Calculated properties

Mo60W40 glass / r2SCAN (remark: a learned potential made the glass; some cells are partly ordered) / electrical resistivity at 300 K from the Kubo-Greenwood formula: 112 uOhm cm
W50B40Si10 glass / r2SCAN (remark: a learned potential made the glass) / electrical resistivity at 300 K from the Kubo-Greenwood formula: 183 uOhm cm
Zr67Y33 glass / r2SCAN (remark: a learned potential made the glass; some cells are partly ordered) / electrical resistivity at 300 K from the Kubo-Greenwood formula: 189 uOhm cm
Mo54B40W6 glass / r2SCAN (remark: a learned potential made the glass) / electrical resistivity at 300 K from the Kubo-Greenwood formula: 155 uOhm cm
Ti56Ta18Si14Zr12 glass / r2SCAN (remark: a learned potential made the glass; some cells are partly ordered) / electrical resistivity at 300 K from the Kubo-Greenwood formula: 177 uOhm cm
Ni44P25Pt16Au15 glass / r2SCAN (remark: a learned potential made the glass) / electrical resistivity at 300 K from the Kubo-Greenwood formula: 173 uOhm cm
Zr78Si22 glass / r2SCAN (remark: a learned potential made the glass) / electrical resistivity at 300 K from the Kubo-Greenwood formula: 179 uOhm cm
Ni51Cu30P19 glass / r2SCAN (remark: a learned potential made the glass) / electrical resistivity at 300 K from the Kubo-Greenwood formula: 135 uOhm cm
amorphous Ta66N34 / r2SCAN (remark: a learned potential made the glass; some cells are partly ordered) / electrical resistivity at 300 K from the Kubo-Greenwood formula: 244 uOhm cm
Ti39Zr32W29 glass / r2SCAN (remark: a learned potential made the glass; some cells are partly ordered) / electrical resistivity at 300 K from the Kubo-Greenwood formula: 149 uOhm cm
amorphous Al88Y6.4Ni5.6 / r2SCAN (remark: a learned potential made the glass) / electrical resistivity at 300 K from the Kubo-Greenwood formula: 58.2 uOhm cm
amorphous Ni44Au31B18P7 / r2SCAN (remark: a learned potential made the glass) / electrical resistivity at 300 K from the Kubo-Greenwood formula: 142 uOhm cm
Zr69W19B7P5 glass / r2SCAN (remark: a learned potential made the glass) / electrical resistivity at 300 K from the Kubo-Greenwood formula: 166 uOhm cm